Crystal, Case, Functional, Remark, "Coverage-induced shift of the transition-state energy from its clean-surface value, both relative to the gas phase [eV]"
reaction Ru(dmpd)2* → Ru(CH3C(CH2)CHC(CH2)CH2)(dmpd)* + H* on Ru(10-15) precovered with 5.9 O per nm², "1.69 nm² cell, dmpd: 2,4-dimethylpentadienyl", r2SCAN+rVV10//rev-vdW-DF2, "the same calculation in rev-vdW-DF2 missed its lab check on clean surfaces' barriers; the layer rearranges into a higher form than its reference, and a lower one may exist; the search may have missed a lower arrangement of the layer; it binds differently on the clean surface", 1.83